- missing O atom near the interface of a GeO2 film on Ge(110), 0.3 Å into the amorphous GeO2 from interface 1, at a site bonded to 2 Ge: HISS (remark: one site in one model; one charge is only metastable; the carrier is trapped on other atoms nearby; a charge may be bound only by the small cell; the same calculation in HSE06 missed its lab check) transition level above valence band of Ge (-1/-2) -0.24 eV
- a Ge vacancy near the interface of pseudomorphic Ge on Si(001), 5.1 Å into the Ge from interface 1, at a site bonded to 4 Ge: HISS (remark: one site in one model; the same calculation in HSE06 missed its lab check) transition level above valence band of Ge (0/-1) 0.22 eV, transition level above valence band of Ge (-1/-2) 0.50 eV
- missing O atom near the interface of a HfO2 film on Ge(001), 0.2 Å into the amorphous HfO2 from interface 2, the lower (001) face of Ge against HfO2, at a site bonded to 2 Ge + 1 Hf: r2SCAN (remark: one site in one model; one charge is only metastable; includes a wider rearrangement of the stack; the carrier is trapped on other atoms nearby; a lower structure may be missing; the same calculation in HSE06 missed its lab check) transition level above valence band of Ge (+2/+1) -0.19 eV